the reaction SiBr2Cl2* → SiBrCl2* + Br* on Si-terminated tetragonal WSi2(112) / harmonic transition-state theory on r²SCAN+rVV10//rev-vdW-DF2 (remark: the same calculation in rev-vdW-DF2 missed its lab check on barriers) / log10 of the forward rate constant in s⁻¹ (200 °C): 7.6 / log10 of the forward rate constant in s⁻¹ (300 °C): 8.5 / log10 of the forward rate constant in s⁻¹ (400 °C): 9.1 / log10 of the backward rate constant in s⁻¹ (300 °C, per site at unit coverages): -7.2 / log10 of the reaction probability per collision from the gas (300 °C): -4.5
MoO2(CH3)Cl* fragmentation step giving MoO2Cl* + CH3* on an Mo(110) slab / harmonic transition-state theory on optB88-vdW//rev-vdW-DF2 (remark: the same calculation in rev-vdW-DF2 missed its lab check on barriers; the barrier may be too low, as DFT didn't follow the whole path) / log10 of the forward rate constant in s⁻¹ (200 °C): 9.6 / log10 of the forward rate constant in s⁻¹ (300 °C): 10.2 / log10 of the forward rate constant in s⁻¹ (400 °C): 10.6 / log10 of the backward rate constant in s⁻¹ (300 °C, per site at unit coverages): 6.2
the reaction SiBrCl2* → SiBrCl* + Cl* on Si-terminated C49-TiSi2(021) (axes a < c < b) / harmonic transition-state theory on optB88-vdW//rev-vdW-DF2 (remark: the same calculation in rev-vdW-DF2 missed its lab check on barriers; the saddle has no imaginary mode on a rigid slab; the barrier may be too low, as DFT didn't follow the whole path) / log10 of the forward rate constant in s⁻¹ (200 °C): 7.6 / log10 of the forward rate constant in s⁻¹ (300 °C): 8.4 / log10 of the forward rate constant in s⁻¹ (400 °C): 9.0 / log10 of the backward rate constant in s⁻¹ (300 °C, per site at unit coverages): 3.9
CHCCHC(C)CHC* fragmentation step giving CCHC(C)CHC* + CH* on an Ru(10-11) slab / harmonic transition-state theory on RPBE//rev-vdW-DF2 / log10 of the forward rate constant in s⁻¹ (200 °C): 6.1 / log10 of the forward rate constant in s⁻¹ (300 °C): 7.3 / log10 of the forward rate constant in s⁻¹ (400 °C): 8.1 / log10 of the backward rate constant in s⁻¹ (300 °C, per site at unit coverages): -1.8
the reaction CH3CH(CH3)OH* → CH3CH(CH3)O* + H* on N/Ti-terminated TiN(100) / harmonic transition-state theory on rev-vdW-DF2 (remark: this method missed its lab check on barriers) / log10 of the forward rate constant in s⁻¹ (200 °C): 10.1 / log10 of the forward rate constant in s⁻¹ (300 °C): 10.5 / log10 of the forward rate constant in s⁻¹ (400 °C): 10.9 / log10 of the backward rate constant in s⁻¹ (300 °C, per site at unit coverages): 7.3 / log10 of the reaction probability per collision from the gas (300 °C): -0.1
reaction AlH(dmap)* → AlH* + dmap* on Cu(111), dmap: 1-dimethylamino-2-propoxide / harmonic transition-state theory on optB88-vdW//rev-vdW-DF2 (remark: the same calculation in rev-vdW-DF2 missed its lab check on barriers; the saddle has no imaginary mode on a rigid slab; DFT didn't follow the whole path) / log10 of the forward rate constant in s⁻¹ (200 °C): -4.9 / log10 of the forward rate constant in s⁻¹ (300 °C): -1.8 / log10 of the forward rate constant in s⁻¹ (400 °C): 0.4 / log10 of the backward rate constant in s⁻¹ (300 °C, per site at unit coverages): 9.9
CO* → C* + O* on CO-precovered Rh(111) (6.0 CO/nm²), periodic surface cell of 1.01 square nanometres / harmonic transition-state theory on RPBE//rev-vdW-DF2 / log10 of the forward rate constant in s⁻¹ (200 °C): -21.8 / log10 of the forward rate constant in s⁻¹ (300 °C): -15.9 / log10 of the forward rate constant in s⁻¹ (400 °C): -11.8 / log10 of the backward rate constant in s⁻¹ (300 °C, per site at unit coverages): -0.5 / log10 of the reaction probability per collision from the gas (300 °C, if the layer doesn't block it): -20.3
elementary step SiHCH3* → SiCH3* + H* on the Ni-terminated (100) surface of δ-Ni2Si (axes b < a < c) / harmonic transition-state theory on r²SCAN+rVV10//rev-vdW-DF2 (remark: the same calculation in rev-vdW-DF2 missed its lab check on barriers) / log10 of the forward rate constant in s⁻¹ (200 °C): 10.3 / log10 of the forward rate constant in s⁻¹ (300 °C): 10.9 / log10 of the forward rate constant in s⁻¹ (400 °C): 11.3 / log10 of the backward rate constant in s⁻¹ (300 °C, per site at unit coverages): 11.2
AlCl3I* → AlCl2I* + Cl* on Al/Sc-terminated Al3Sc(111) / harmonic transition-state theory on rev-vdW-DF2 (remark: this method missed its lab check on barriers) / log10 of the forward rate constant in s⁻¹ (200 °C): 10.5 / log10 of the forward rate constant in s⁻¹ (300 °C): 10.9 / log10 of the forward rate constant in s⁻¹ (400 °C): 11.1 / log10 of the backward rate constant in s⁻¹ (300 °C, per site at unit coverages): 3.8
the reaction SiCl4* → SiCl3* + Cl* on Si-terminated TaSi2(10-12) / harmonic transition-state theory on RPBE//rev-vdW-DF2 (remark: the reactant is unbound in this method, so this means little) / log10 of the forward rate constant in s⁻¹ (200 °C): 4.0 / log10 of the forward rate constant in s⁻¹ (300 °C): 5.4 / log10 of the forward rate constant in s⁻¹ (400 °C): 6.5
the reaction MoF5* → MoF4* + F* on Si-terminated tetragonal MoSi2(112) / harmonic transition-state theory on RPBE//rev-vdW-DF2 (remark: further bonds break past the saddle) / log10 of the forward rate constant in s⁻¹ (200 °C): 10.5 / log10 of the forward rate constant in s⁻¹ (300 °C): 10.9 / log10 of the forward rate constant in s⁻¹ (400 °C): 11.2 / log10 of the backward rate constant in s⁻¹ (300 °C, per site at unit coverages): 1.0 / log10 of the reaction probability per collision from the gas (300 °C): 0.0
surface reaction CCHCH2CCCH2CHC* + O* ⟶ CCHCH2CCCHCHC* + OH* on the Ir(211) slab / harmonic transition-state theory on RPBE//rev-vdW-DF2 / log10 of the forward rate constant in s⁻¹ (200 °C, per site at unit coverages): 2.2 / log10 of the forward rate constant in s⁻¹ (300 °C, per site at unit coverages): 4.1 / log10 of the forward rate constant in s⁻¹ (400 °C, per site at unit coverages): 5.4 / log10 of the backward rate constant in s⁻¹ (300 °C, per site at unit coverages): -0.4
SiH3Cl* dissociation to SiH3* and Cl* on the Ni/Si-terminated NiSi(111) surface with 2.6 preadsorbed Si atoms per nm², periodic surface cell of 1.16 square nanometres / harmonic transition-state theory on r²SCAN+rVV10//rev-vdW-DF2 (remark: the same calculation in rev-vdW-DF2 missed its lab check on clean surfaces' barriers; the path may rise further; only an estimate, as no saddle converged) / log10 of the forward rate constant in s⁻¹ (200 °C): 6.2 / log10 of the forward rate constant in s⁻¹ (300 °C): 7.0 / log10 of the forward rate constant in s⁻¹ (400 °C): 7.6 / log10 of the backward rate constant in s⁻¹ (300 °C, per site at unit coverages): -0.6 / log10 of the reaction probability per collision from the gas (300 °C): -5.3
the reaction CH3NHCCH* → CH3NCCH* + H* on Al/Co-terminated CoAl(110) / harmonic transition-state theory on RPBE//rev-vdW-DF2 / log10 of the forward rate constant in s⁻¹ (200 °C): 5.2 / log10 of the forward rate constant in s⁻¹ (300 °C): 6.5 / log10 of the forward rate constant in s⁻¹ (400 °C): 7.4 / log10 of the backward rate constant in s⁻¹ (300 °C, per site at unit coverages): 7.0 / log10 of the reaction probability per collision from the gas (300 °C): 0.0
the reaction CH3CHCH* → CH3CHC* + H* on Co(0001) / harmonic transition-state theory on RPBE//rev-vdW-DF2 / log10 of the forward rate constant in s⁻¹ (200 °C): 10.6 / log10 of the forward rate constant in s⁻¹ (300 °C): 11.1 / log10 of the forward rate constant in s⁻¹ (400 °C): 11.4 / log10 of the backward rate constant in s⁻¹ (300 °C, per site at unit coverages): 8.2
the reaction Al(N(CH3)2)2* → Al(N(CH3)2)* + N(CH3)2* on Al/Ir-terminated IrAl(110) / harmonic transition-state theory on RPBE//rev-vdW-DF2 / log10 of the forward rate constant in s⁻¹ (200 °C): 5.7 / log10 of the forward rate constant in s⁻¹ (300 °C): 7.2 / log10 of the forward rate constant in s⁻¹ (400 °C): 8.2 / log10 of the backward rate constant in s⁻¹ (300 °C, per site at unit coverages): 8.4
surface reaction CpAl(CH3CH(CH2)CH3)2(ads) → CpAl(CH3CH(CH2)CH3)(ads) + CH3CH(CH2)CH3(ads) on Al/Rh-terminated RhAl(110) / harmonic transition-state theory on rev-vdW-DF2 (remark: this method missed its lab check on barriers) / log10 of the forward rate constant in s⁻¹ (200 °C): 7.6 / log10 of the forward rate constant in s⁻¹ (300 °C): 8.3 / log10 of the forward rate constant in s⁻¹ (400 °C): 8.9 / log10 of the backward rate constant in s⁻¹ (300 °C, per site at unit coverages): 6.3 / log10 of the reaction probability per collision from the gas (300 °C): 0.0
RuCl2* → RuCl* + Cl* on Ru/Si-terminated RuSi(110) with the CsCl structure / harmonic transition-state theory on rev-vdW-DF2 (remark: this method missed its lab check on barriers) / log10 of the forward rate constant in s⁻¹ (200 °C): 3.4 / log10 of the forward rate constant in s⁻¹ (300 °C): 5.1 / log10 of the forward rate constant in s⁻¹ (400 °C): 6.3 / log10 of the backward rate constant in s⁻¹ (300 °C, per site at unit coverages): 8.9
SiH3F* → SiH3* + F* step on the Si-terminated PtSi(011) slab (axes b < a < c) / harmonic transition-state theory on rev-vdW-DF2 (remark: this method missed its lab check on barriers) / log10 of the forward rate constant in s⁻¹ (200 °C): 5.7 / log10 of the forward rate constant in s⁻¹ (300 °C): 6.7 / log10 of the forward rate constant in s⁻¹ (400 °C): 7.4 / log10 of the backward rate constant in s⁻¹ (300 °C, per site at unit coverages): -4.2 / log10 of the reaction probability per collision from the gas (300 °C): -6.0
the reaction IrCl* + H* → Ir* + HCl* on Si-terminated IrSi(011) (axes b < a < c) / harmonic transition-state theory on r²SCAN+rVV10//rev-vdW-DF2 (remark: the same calculation in rev-vdW-DF2 missed its lab check on barriers; only an estimate, as no saddle converged) / log10 of the forward rate constant in s⁻¹ (200 °C, per site at unit coverages): -6.9 / log10 of the forward rate constant in s⁻¹ (300 °C, per site at unit coverages): -3.4 / log10 of the forward rate constant in s⁻¹ (400 °C, per site at unit coverages): -1.0 / log10 of the backward rate constant in s⁻¹ (300 °C, per site at unit coverages): 10.8
the reaction SiF* + H* → HF* + Si* on Co/Si-terminated CoSi(100) / harmonic transition-state theory on RPBE//rev-vdW-DF2 / log10 of the forward rate constant in s⁻¹ (200 °C, per site at unit coverages): -2.7 / log10 of the forward rate constant in s⁻¹ (300 °C, per site at unit coverages): 0.1 / log10 of the forward rate constant in s⁻¹ (400 °C, per site at unit coverages): 2.1 / log10 of the backward rate constant in s⁻¹ (300 °C, per site at unit coverages): 8.7
fragmentation of surface-bound MoO(NH)(OH) into surface-bound MoO(NH) and OH on the (001) face of beta-Mo2N terminated by molybdenum and nitrogen / harmonic transition-state theory on optB88-vdW//rev-vdW-DF2 (remark: the same calculation in rev-vdW-DF2 missed its lab check on barriers; the program warned about an electronic state) / log10 of the forward rate constant in s⁻¹ (200 °C): 7.7 / log10 of the forward rate constant in s⁻¹ (300 °C): 8.6 / log10 of the forward rate constant in s⁻¹ (400 °C): 9.2 / log10 of the backward rate constant in s⁻¹ (300 °C, per site at unit coverages): 8.4
reaction TaNCl* + H* → TaN* + HCl* on N-terminated ε-TaN(10-11) / harmonic transition-state theory on r²SCAN+rVV10//rev-vdW-DF2 (remark: the same calculation in rev-vdW-DF2 missed its lab check on barriers; only an estimate, as no saddle converged; a reactant or product has no intact minimum) / log10 of the forward rate constant in s⁻¹ (200 °C, per site at unit coverages): -25.5 / log10 of the forward rate constant in s⁻¹ (300 °C, per site at unit coverages): -18.7 / log10 of the forward rate constant in s⁻¹ (400 °C, per site at unit coverages): -14.0
the reaction AlH3(N(CH3)3)* → AlH3* + N(CH3)3* on Ni(111) / harmonic transition-state theory on r²SCAN+rVV10//rev-vdW-DF2 (remark: the same calculation in rev-vdW-DF2 missed its lab check on barriers; it probably has a faster way to split; no saddle, and the path may rise further) / log10 of the forward rate constant in s⁻¹ (200 °C): -4.2 / log10 of the forward rate constant in s⁻¹ (300 °C): -1.1 / log10 of the forward rate constant in s⁻¹ (400 °C): 1.2 / log10 of the backward rate constant in s⁻¹ (300 °C, per site at unit coverages): 5.4 / log10 of the reaction probability per collision from the gas (300 °C): 0.0